Q: What does DFT (LDA) give for TiO2:Sc (anatase, 3 Sc_Ti and 1 Sc_int in 12 formula units) (minimum-energy configuration among those examined, symmetry P1, at zero applied stress, ideal anatase axes ordered a ≤ b) (remark: the same calculation in r2SCAN+rVV10 missed its lab check; the cell is polar, so this may be a frozen ferroelectric's response)?
A: The soft phonon frequency for polarization along a is 106 cm^-1, the soft-mode frequency ωs in the b direction is 32 cm^-1, the wavenumber of the soft transverse optical phonon polarised along c is 331 cm^-1, the relative weight of the soft mode in the phonon part of the permittivity (E ∥ a) is 0.12, the fraction of the b-axis ionic permittivity due to the soft mode is 0.88 and the soft-mode fraction of the ionic dielectric constant along c is 0.11.

Q: What does r2SCAN+rVV10 give for rutile TiO2 with 1 Al for Ti and 1 Ta for Ti in 8 formula units (lowest arrangement found, (001) film at -2% biaxial strain, space group Cm, the ideal rutile cell's axes a ≤ b) (remark: this method missed its lab check; the cell is polar, so this may be a frozen ferroelectric's response; r2SCAN+rVV10 missed a lab check of how strain shifts anatase's soft mode; undoped rutile TiO2 comes out much too soft)?
A: The soft phonon frequency for polarization along a is 115 cm^-1, the soft-mode frequency ωs in the b direction is 115 cm^-1, the wavenumber of the soft transverse optical phonon polarised along c is 134 cm^-1, the relative weight of the soft mode in the phonon part of the permittivity (E ∥ a) is 0.39, the fraction of the b-axis ionic permittivity due to the soft mode is 0.39 and the soft-mode fraction of the ionic dielectric constant along c is 0.11.